At the r2SCAN level, MnPd6Cu2 in C2/m shows a ρλ along the worst axis of 17.7 ×10⁻¹⁶ Ω m² and a transport spin polarization of 33 %.